According to PET-OMat-S (machine-learned potential), rhombohedral Ta-Mo compound TaMo7 [R-3m, #166] (remark: without LO-TO splitting) has a highest Γ-point phonon frequency of 222 1/cm. According to DFT-PBEsol, neutral Se on the Te site (Se_Te) (site 5 of 5) in a sheet of Ga4In2Te5Se (36-atom cell, from the pure elements) has a formation energy of -0.41 eV. According to DFT-PBEsol, a neutral missing Pd atom (v_Pd) (site 3 of 4) in tetragonal Mn-Pd-Al compound Mn2Pd9Al [P4/mmm, #123] (48-atom cell, from the pure elements) has a formation energy of 1.84 eV. According to MACE-MPA-0+D3(BJ) (machine-learned potential), a neutral missing Cl atom (v_Cl) (4-fold site) in tetragonal potassium magnesium chloride [P4/mbm, #127] (40-atom cell, from the pure elements) has a formation energy of 3.28 eV. At the MACE-MPA-0 (machine-learned potential) level, the (110) surface of Ag2SiAs2 [I-42d] (14.4 Å film) shows a surface energy per unit area of 0.39 J/m². According to hybrid DFT (HSE06), a S substitutional on Se (S_Se) in a sheet of Mg2SeI2 (1 in 7) has a cell parameter a of 4.011 Å, a thickness t measured between outermost atomic centres of 6.511 Å, an average nearest-neighbor distance at the 6-coordinate dopant site of 2.715 Å and a per-atom area change ΔA/A0 of -0.600 %. According to DFT (LDA), monoclinic Sr2Au2Sb (strontium gold antimonide) [C2/m, #12] has a DOS near EF (about ±0.4 eV) of 0.459 states/eV per atom. At the DFT (r2SCAN) level, hexagonal Y-Cu-In compound Y3Cu2In3 (10-10) [P-62m, #189] (12.9 Å film) shows a vacuum work function of 3.42 eV. At the DFT-PBEsol level, tetragonal Rh-Pt compound RhPt2 (0 0 1) [I41/amd, #141] (17.4 Å film) shows a vacuum work function of 5.52 eV. At the DFT (r2SCAN) level, monoclinic TiHf3N4Se2 [Cm, #8] shows a mean atomic volume of 14.5 Å³/atom. At the DFT (r2SCAN) level, the (1 0 0) surface of tetragonal CsGdTe4 (cesium gadolinium telluride) [P4/nbm, #125] (10.2 Å film) shows a maximum site-projected spin moment of 6.808 Bohr magnetons. At the DFT-PBEsol level, the (010) surface of Ti2HgBr4 [C2/m] (5.2 Å film) shows an electron affinity of 3.74 eV. At the PBEsol+DMFT level, the (110) surface of BaCuMnSe3 [Cmcm] (3.8 Å film) shows a largest paramagnetic-state d-shell local moment at long times of 4.076 Bohr magnetons and a max. d-shell μ_inst of 4.161 Bohr magnetons. According to r2SCAN+SOC, a Zr substitutional on Nb (Zr_Nb) in tetragonal Nb-Ir-Rh compound NbIr2Rh [P4/mmm, #123] (1 in 8) has a substitution energy of -0.75 eV. At the HISS level, monoclinic Ta-Pd compound TaPd3 [P21/m, #11] shows a DOS near EF (about ±0.4 eV) of 0.312 states/eV per atom. At the DFT-PBEsol level, a neutral Be-on-Ag antisite in Ag1 Be1 O4 V1 [I-4] (35-atom cell) (remark: doubtful: the moment doesn't fit the electron count, so bands are partly filled on this k-mesh) shows a total spin moment per cell of 0.857 Bohr magnetons and a maximum site-projected spin moment of 0.147 Bohr magnetons. At the hybrid DFT (HSE06) level, a Lu substitutional on Ca (Lu_Ca) in hexagonal Na3Ca3AlSb4 (sodium calcium aluminum antimonide) [P63mc, #186] (1 in 12) (remark: doubtful) shows a total spin moment per cell of 0.500 Bohr magnetons and a maximum site-projected spin moment of 0.095 Bohr magnetons. According to DFT (r2SCAN), monoclinic nickel metasilicate (0 0 1) [C2/c, #15] (7.3 Å film) has a maximum site-projected spin moment of 1.692 Bohr magnetons. At the GAM level, the (010) surface of RhCu5 [C2/m] (7.3 Å film) (remark: doubtful: it includes the strain energy of another functional's geometry) shows a surface energy per unit area of 1.54 J/m². At the DFT (r2SCAN) level, ZrTi2V6Mn3 [Immm] shows a ΔEf of -0.01 eV atom⁻¹. According to hybrid DFT (HSE06), orthorhombic Pb3SnTe4 (lead tin telluride) [Cmmm, #65] has a calculated largest Eg near the Fermi energy of 0.733 eV and a calculated occupied-unoccupied gap of 0.733 eV. According to DFT (LDA), a Br substitutional on B (Br_B) in hexagonal hafnium diboride (1 in 16) (remark: doubtful: it includes the strain energy of another functional's geometry) has a substitution energy of 9.69 eV. At the hybrid DFT (HSE06) level, the (11-20) surface of BaNi3 [R-3m] (6.1 Å film) shows a calculated energy band gap of 0.00 eV. At the DFT-PBEsol level, Li2HgBr4 [I-4] shows an elastic stiffness constant C44 of 7.31 GPa, a Poisson's ratio (Voigt–Reuss–Hill average) of 0.321, a polycrystalline P-wave velocity of 2.071 km/s, an isotropic aggregate VS of 1.064 km/s and a ΘD (elastic) of 116.4 K. According to hybrid DFT (HSE06), Be substituting for As in TaAs [I41md] (1 in 18) has a substitution energy of 3.15 eV. According to DFT-PBEsol, rhombohedral RbCeSe2 (rubidium cerium selenide) [R-3m, #166] has a maximum site-projected spin moment of 0.947 Bohr magnetons. At the DFT-PBEsol level, a Ni substitutional on Fe (Ni_Fe) in L12 Pd3Fe (1 in 8) shows a cell parameter a of 3.821 Å, an average nearest-neighbor distance at the 12-coordinate dopant site of 2.704 Å and a relative change in volume per atom of -0.365 %. At the DFT (r2SCAN) level, cubic Mg-Rh-In compound MgRh2In (1 1 0) [Fm-3m, #225] (8.9 Å film) shows an average nearest-neighbor distance ⟨dNN⟩ of 2.681 Å, a height difference between the highest and lowest nuclei in the film of 6.934 Å and a shortest interatomic distance of 2.628 Å. At the DFT (r2SCAN) level, monoclinic Tl3Sb2AsTe6 [C2/m, #12] shows an isotropic aggregate VS of 1.688 km/s and a ΘD (elastic) of 173.7 K. According to PET-OMat-S (machine-learned potential), Ba4Si2Te5S3 [P1] has a ΔEf of -1.27 eV atom⁻¹. According to r2SCAN+D3(BJ), Au4Ag7 [P-6m2] has a DOS near EF (about ±0.4 eV) of 0.272 states/eV per atom. According to DFT-PBEsol, a neutral missing Ga atom (v_Ga) in hexagonal Ca-Ga-Sn compound CaGaSn [P63/mmc, #194] (36-atom cell, from the pure elements) has a formation energy of 0.94 eV.